Calculated properties

| crystal | symmetry | system | theory | total magnetic moment per atom [μB per atom] |
|---|---|---|---|---|
| yttrium iron cobalt oxide Y2FeCoO6 | P2_1/c, no. 14 | - | DFT-r2SCAN | 0.50 |
| magnesium cadmium copper oxide MgCd2Cu3O6 | P3m1, no. 156 | - | DFT-PBE | 0.02 |
| copper cobalt oxide CuCo5O8 | F-43m, no. 216 | - | DFT-PBEsol | 0.27 |
| Gd-Y-Pt-Bi compound GdYPt2Bi2 | R3m, no. 160 | - | WC | 1.17 |
| cadmium manganese oxide Cd2MnO4 | Fmmm, no. 69 | at 2.5 GPa | DFT-r2SCAN | 0.00 |
| potassium yttrium cobalt oxide KYCoO3 | Imm2, no. 44 | - | DFT-PBEsol | 0.17 |
| CrVO4-type PVO4 | Cmcm, no. 63 | spins ferromagnetic | DFT-PBEsol | 0.33 |
| CuAgCr2Ti2S8 | Imm2 | +1% uniaxial strain along [100] | DFT-PBEsol | 0.43 |
| Ru-Ir-Co compound RuIrCo | P3m1, no. 156 | at 3 GPa | DFT-PBEsol | 0.00 |
| NiBrI | - | two-dimensional crystal, on the lattice of NiClI | DFT-HSE06 | 0.66 |
| PdNi2 | C2/c | +1.6% biaxial strain in the (010) plane | PW91 | 0.55 |
| WVSe4 | P-6m2 | - | optB86b-vdW | 0.14 |